Calculated properties

Crystal; Symmetry; Theory; Remark; Excess enthalpy over a mechanical mixture of Pm Bi₃As₅Te₆ and Pm Sb₃As₅Te₆ [meV atom⁻¹]
Bi2SbAs5Te6; Pm; LDA; doubtful: it relaxed to a cell whose proportions differ from the given one's by over 8%; -1.786